Formula	Symmetry	Theory	States at the Fermi level [per eV per atom]
V₂Pd₃Au₂	P1̄, triclinic	DFT (r2SCAN)	0.71
Sc6Pd5Au	Cmmm	DFT (r2SCAN)	0.63